Crystal	System	Theory	Remark	Result
reaction Mo((CH3)3CN)2Cl2* → Mo((CH3)3CN)Cl2* + (CH3)3CN* on Mo(110) precovered with 5.7 CH3 per nm²	in-plane cell area 1.75 nm²	r2SCAN+rVV10//rev-vdW-DF2	the same calculation in rev-vdW-DF2 missed its lab check on clean surfaces' barriers; the barrier may be too high, as the path starts above the reactants' lowest state	energy of the transition state relative to the gas-phase reactant -2.05 eV; energy of the transition state less that on the clean surface, both relative to the gas 3.61 eV
N2H4* → NH2NH* + H* on Ru(0001) at an hfac precoverage of 1.3 nm⁻²	1.59 nm² cell, hfac: hexafluoroacetylacetonate	r2SCAN+rVV10//rev-vdW-DF2	the same calculation in rev-vdW-DF2 missed its lab check on clean surfaces' barriers; any barrier to entering the layer is left out	energy of the transition state relative to the gas-phase reactant -1.38 eV
MoI4* → MoI3* + I* on H-precovered, Si-terminated tetragonal MoSi2(112) (7.3 H/nm²)	in-plane cell area 1.24 nm²	rev-vdW-DF2	this method missed its lab check on clean surfaces' barriers; the surface itself rearranges; the layer rearranges into a higher form than its reference, and a lower one may exist	energy of the transition state relative to the gas-phase reactant -2.00 eV
elementary step RhH(PF3)4* → Rh(PF3)4* + H* on NH-covered Rh(111) with 5.7 preadsorbed NH per nm²	in-plane cell area 1.57 nm²	rev-vdW-DF2	this method missed its lab check on clean surfaces' barriers; any barrier to entering the layer is left out	energy of the transition state relative to the gas-phase reactant -0.97 eV